Computed values

With DFT-r2SCAN, we obtain for near-interfacial V_O in an amorphous Al₂O₃/InGa₃Zn₂O₈ bilayer, both layers amorphous (0.8 Å into the amorphous InGa3Zn2O8 from interface 2) (remark: one site in one model; shallow levels aren't counted; a lower structure may be missing) a stable charge q between the valence and conduction band edges of a-InGa₃Zn₂O₈ of 2 e. Calculations on the reaction MoO2(acac)2(g) + 11 H2O2(g) → Mo(s) + 10 CO(g) + 18 H2O(g) (acac: acetylacetonate) with ωB97M-V with measured sublimation enthalpies (remark: this method missed its lab check) yield a ΔH_rxn(298 K) of -28.28 eV. Calculations on neopentane adsorbed on α-cristobalite SiO2(101) with 4.9 single silanols per nm² (coverage 0.61 per nm², intact) with HSE06-D3//r2SCAN+rVV10 (remark: the same calculation in r2SCAN+rVV10 missed its lab check) yield an adsorption energy, defined as E(adsorbate/surface) − E(surface) − E(free adsorbate) of -0.38 eV. With r2SCAN molecular dynamics, we obtain for the recoil ejection of Cl from the surface of Si(111), with one H on each top Si atom, then modified (added HCl: 2.6 per nm²) (kick along the outward normal to the Cl atom, which has 1 Cl-Si bond to the surface and is outermost, 1.15 nm² cell at 0 K) (remark: this method missed its lab check on differences between elements' cohesive energies; from the kinematics of one elastic head-on hit from behind, so not a sputtering threshold) a He ion energy required to give the threshold recoil in a head-on elastic collision of 10.7 eV, a Ne ion energy required to give the threshold recoil in a head-on elastic collision of 4.22 eV, an Ar ion energy required to give the threshold recoil in a head-on elastic collision of 3.91 eV, a Kr ion energy required to give the threshold recoil in a head-on elastic collision of 4.67 eV, a Xe ion energy required to give the threshold recoil in a head-on elastic collision of 5.82 eV and a min. e-beam energy for threshold recoil of 59.5 keV.